First-principles data

When tetragonal La₄PdZn (P4/mcc) is calculated with EV93, the density of states N(E) averaged over approximately E_F ± 0.4 eV is 1.316 states/eV per atom.
We ran LDA on monoclinic Hf₃CdHg₂Ga₆ (C2/m) and found that its density of states N(E) averaged over approximately E_F ± 0.4 eV is 0.343 states/eV per atom.